Formula  Symmetry  Method  Mean nearest-neighbour (NN) distance of barium for a coordination number of 6 [Å]  Mean nearest-neighbour (NN) distance of strontium for a coordination number of 6 [Å]
BaSrMg4Sb4  No. 12  PBEsol  3.436  3.403